Calculated properties

1. rhombohedral ordered Ga0.5Al0.5P in R3m, on the lattice of InAlP2: TPSS CBM effective mass 0.10 m_e